First-principles data

When TiTa4Hf3Si4 (Amm2, #38) (biaxial ε∥ = +2%, (001) plane) is calculated with DFT (PBEsol), the density of states within about 0.4 eV of the Fermi level is 0.551 states/eV per atom, the energy relative to the unstrained cell is 14.82 meV/atom and the mean in-plane stress, positive in tension is 6.850 GPa.

We ran sX-LDA on SrBaO4 (C2/m, #12) (pressure: 8 GPa) and found that its calculated smallest direct gap is 4.028 eV and its median energy of the optical transitions is 11.78 eV.

When Cu4Co5 (I4/mmm, #139) is calculated with PET-OMat-S (machine-learned potential), the elastic constant C44 is 100.7 GPa, the Poisson's ratio (Hill average) is 0.321, the longitudinal speed of sound in a polycrystal is 5.476 km/s, the transverse speed of sound in a polycrystal is 2.812 km/s and the elastic Debye temperature is 417.8 K.

When CoPd4Ga5 (P4/mmm) is calculated with DFT (PBEsol), the density is 10.02 g/cm³, the mean distance to the nearest neighbour is 2.603 Å, the lattice constant a is 2.971 Å, the lattice constant c is 15.65 Å and the mean distance from the Ga site to its first shell of neighbours is 2.702 Å.

When CoHf4Zr (P4/mmm, #123) ([001] axis strained uniaxially by +2.4%) is calculated with SCAN+rVV10, the density of states within about 0.2 eV of the Fermi level is 1.091 states/eV per atom.

We ran hybrid DFT (HSE06) on Na2TlPSe4 (I-42m) (on the lattice of Na2TlPS4) and found that its calculated smallest direct gap is 2.768 eV and its hole mass (harmonic mean over directions) is 0.513 m_e.

When C48H20Cl4 (P-1) is calculated with rVV10 (remark: without LO-TO splitting), the highest zone-center phonon frequency is 3178 cm-1.

We ran M06-SX on Fe2ZrGe (Fm-3m, #225) and found that its volume is 13.3 Å³/atom.

When cubic TiBaO3 (pressure: 12 GPa) is calculated with DFT (r2SCAN), the mean electron effective mass is 0.60 m_e. When TiBaO3 (P4mm) is measured, the electron mass is 6.5 m_e (n-type).

We ran r2SCAN+D3(BJ) on TaHf2Se4Te2 (C2/m, #12) and found that its lattice constant a is 14.37 Å, its lattice constant b is 3.723 Å, its lattice constant c is 9.383 Å, its density is 7.805 g/cm³, its mean distance to the nearest neighbour is 2.664 Å and its β of the conventional cell is 109.9 °.

When Pb3CaO4 (Cmmm) is calculated with hybrid DFT (HSE06), the calculated band gap is 0.28 eV.

When Li2PbF6 (P-31m) is calculated with BLYP, the elastic constant C33 is 81.57 GPa, the elastic constant C44 is 34.39 GPa, the Poisson's ratio (Hill average) is 0.262, the longitudinal speed of sound in a polycrystal is 4.149 km/s, the transverse speed of sound in a polycrystal is 2.356 km/s and the elastic Debye temperature is 335.6 K.

When Mn2CoPt2Ni (P4mm) is calculated with MACE-MPA-0 (machine-learned potential) (remark: not the ground state), the lowest optical phonon at the zone centre (negative if imaginary) is 65.24 cm⁻¹.

We ran DFT (PBEsol) on wolframite-type MoMnO4 (P2/c, #13) (remark: not the ground state) and found that its net magnetic moment is 0.83 μB/atom.

When Al3B4N6As (R3m, #160) (biaxial ε∥ = +1.6%, (0001) plane) is calculated with DFT (PBEsol), the density of states within about 0.4 eV of the Fermi level is 0.058 states/eV per atom, the energy relative to the unstrained cell is 6.553 meV/atom and the mean in-plane stress, positive in tension is 6.921 GPa.

We ran RPA@PBEsol on Cr2Fe (P-3m1) (remark: doubtful: it includes the strain energy of another functional's geometry) and found that its formation energy is 0.14 eV/atom.

When BiIn2LaSe4 (P2/m, #10) (biaxial ε∥ = +2.4%, (010) plane) is calculated with DFT (r2SCAN), the volume is 31.6 Å³/atom.

When AlCo4Ta3 (P4/mmm, #123) is calculated with SCAN, the density of states within about 0.2 eV of the Fermi level is 0.548 states/eV per atom.

When ZrHfSe4 (P2/m, #10) (in the ZrTiSe4 lattice) is calculated with r2SCAN+rVV10, the mean distance to the nearest neighbour is 2.650 Å and the mean distance from the Hf site to its 6 nearest neighbours is 2.647 Å.

We ran PBEsol+SOC on CoSr2Ge (R3m, #160) (uniaxially strained by +2% along [0001], zero transverse strain) (remark: doubtful) and found that its mean Fermi velocity is 2.550 10⁵ m/s.

We ran hybrid DFT (HSE06) on AlZrHf (P63/mmc, #194) and found that its density of states within about 0.2 eV of the Fermi level is 0.735 states/eV per atom, its shear modulus (Hill average) is 63.35 GPa, its Young's modulus (Hill average) is 160.1 GPa, its elastic constant C11 is 199.6 GPa, its elastic constant C12 is 101.7 GPa and its elastic constant C13 is 53.83 GPa.

When RuCr8 (I4/mmm, #139) (biaxial ε∥ = +1.5%, (001) plane) is calculated with DFT (PBEsol), the density of states within about 0.2 eV of the Fermi level is 1.021 states/eV per atom, the energy relative to the unstrained cell is 8.620 meV/atom and the mean in-plane stress, positive in tension is 7.966 GPa.

We ran vdW-DF2 on BaS6 (C2/c, #15) and found that its hole mass (harmonic mean over directions) is 0.578 m_e.

We ran PET-OMat-S (machine-learned potential) on CrLaB4 (Cmmm, #65) and found that its volume is 10.8 Å³/atom.